First-principles data

formula & space group & system & functional & residual resistivity [μΩ cm] & residual resistivity per defect concentration [μΩ cm per % of sites] \\
\hline
cubic metallic rhodium & Fm-3m & random distribution of W on the Rh sublattice, 12.0 defects per 100 lattice sites, static lattice, directionally averaged & LDA + Kubo-Greenwood on PBEsol geometries & 28.6 & 2.4 \\
NiAl & Pm-3m & randomly placed W atoms on Al sites, 6.1 per 100 lattice sites, or 12% of the Al sites, atoms at rest, averaged over directions & LDA + Kubo-Greenwood on PBEsol geometries & 86.8 & 14 \\